Q: What does HSE give for the aluminum bismuth oxide AlBiO₄ [Cmmm]?
A: The computed bandgap energy is 1.70 eV.

Q: What does PBE0-1/3 give for GaAl3Sb3As [Pmm2] (+1.5% biaxial strain in the (100) plane, other dimensions held)?
A: The computed minimum vertical band gap is 2.263 eV, the energy difference ΔE with respect to the unstrained lattice is 5.763 meV per atom and the mean biaxial stress (tension positive) is 2.183 GPa.